Calculated properties

Cu2CdSnTe4 in I-42m, +2.4% biaxial strain in the (110) plane, other dimensions held by optB88-vdW -> calculated band gap 0.0 eV
chalcopyrite CdSiAs2 in I-42d, -2% uniaxial strain along [001] by GLLB-SC -> calculated band gap 1.3 eV [experiment: unstrained CdSiAs2 (chalcopyrite, I-42d): band gap = 1.51 eV]